DFT results

Cs2In2As2O (space group C2/m) by LDA (remark: doubtful: it includes the strain energy of another functional's geometry) -> formation energy from the elements -0.84 eV per atom
Sn3Ge3Si (space group Cm) by r2SCAN -> formation energy from the elements 0.07 eV per atom